When the (001) facet of FeAsSe (space group P2_1/c) (t_film = 10.8 Å) is calculated with HISS, the IP is 5.96 eV.

When a neutral Si self-interstitial (Si_i) in CaPt4Si2 (space group P4_2/mnm) (simulation box of 28 atoms) is calculated with r²SCAN+rVV10, the electronic density of states near the Fermi level (within about 0.4 eV) is 0.335 states/eV per atom.